DFT results

Compound & Space group & Theory & Remark & Result \\
\hline
dhcp lanthanum & P6₃/mmc & WC & doubtful & ⟨vF⟩ 2.297 10⁵ m/s \\
orthorhombic ordered Ga₀.₅Al₀.₅ & Aem2 & DFT (PBEsol) & doubtful & ⟨vF⟩ 6.930 10⁵ m/s \\
rhombohedral TlGaTeS & R3m & PBE+D3(BJ) & doubtful & ⟨vF⟩ 3.789 10⁵ m/s \\
NaCl-type thorium monosulfide & - & DFT (PBEsol) & doubtful & ⟨vF⟩ 5.523 10⁵ m/s \\
hexagonal titanium(II) sulfide & P6̄m2 & DFT (PBEsol) & - & ⟨vF⟩ 2.508 10⁵ m/s \\
CsCl-type cobalt monosilicide & Pm3̄m & WC & doubtful & ⟨vF⟩ 2.438 10⁵ m/s \\
L10 PdAu & P4/mmm & DFT-LDA & - & ⟨vF⟩ 5.048 10⁵ m/s \\
L12 ScIn₃ & - & revPBE & doubtful & ⟨vF⟩ 5.747 10⁵ m/s \\
cubic TiTaRu₂ & Fm3̄m & DFT (PBEsol) & - & ⟨vF⟩ 3.550 10⁵ m/s \\
hcp Rh & P63/mmc & optB88-vdW & doubtful & ⟨vF⟩ 3.792 10⁵ m/s \\
monoclinic ordered Sn₀.₅Ge₀.₂₅Si₀.₂₅ & Cm & DFT (PBEsol) & doubtful & ⟨vF⟩ 8.474 10⁵ m/s \\
Pt2AuAg & C2/m & DFT (PBEsol) & doubtful & ⟨vF⟩ 6.282 10⁵ m/s \\
cubic Ag₃Pt & Pm3̄m & PBE+SOC & - & ⟨vF⟩ 7.693 10⁵ m/s \\
hexagonal hafnium mononitride & P6₃/mmc & PW91 & doubtful & ⟨vF⟩ 4.932 10⁵ m/s \\
TiSi & P63/mmc & DFT (PBEsol) & - & ⟨vF⟩ 2.898 10⁵ m/s \\
cubic Pt₃Cd & Pm3̄m & r2SCAN meta-GGA & doubtful & ⟨vF⟩ 4.155 10⁵ m/s \\
trigonal Re₂Cr & P3̄m1 & DFT (PBE) & doubtful & ⟨vF⟩ 4.262 10⁵ m/s \\
BaAu2 & P6/mmm & DFT-LDA & - & ⟨vF⟩ 6.985 10⁵ m/s \\
In2CO & R3m & WC & doubtful & ⟨vF⟩ 3.703 10⁵ m/s \\
TiSe & P63/mmc & DFT-LDA & doubtful & ⟨vF⟩ 2.513 10⁵ m/s \\
trigonal InGaNSb & P3m1 & PBE+D3(BJ) & doubtful & ⟨vF⟩ 3.963 10⁵ m/s \\
AlNbN2 & R-3m & DFT-LDA & doubtful & ⟨vF⟩ 4.597 10⁵ m/s \\
B2 cobalt aluminide & Pm3̄m & DFT-LDA & doubtful & ⟨vF⟩ 3.063 10⁵ m/s \\
cubic TiCo₂Mn & Fm3̄m & RPBE & - & ⟨vF⟩ 3.187 10⁵ m/s; max. atomic spin moment ms 2.976 μ_B \\
tetragonal PtCoGeSi & P4mm & DFT (PBEsol) & - & ⟨vF⟩ 3.289 10⁵ m/s \\
orthorhombic NiCu₂ & Immm & DFT (PBEsol) & - & ⟨vF⟩ 4.692 10⁵ m/s \\
NiH & Fm-3m & revPBE & - & ⟨vF⟩ 3.823 10⁵ m/s \\
InBi & P4/nmm & DFT (PBE) & - & ⟨vF⟩ 6.285 10⁵ m/s \\
NbMo2 & P-3m1 & DFT (PBE) & doubtful & ⟨vF⟩ 7.353 10⁵ m/s \\
HfZrN2 & P-6m2 & WC & doubtful & ⟨vF⟩ 5.784 10⁵ m/s \\
ZrN & P63/mmc & DFT (PBE) & doubtful & ⟨vF⟩ 4.580 10⁵ m/s \\
B2 NiMn & Pm-3m & DFT (PBEsol) & doubtful & ⟨vF⟩ 3.301 10⁵ m/s \\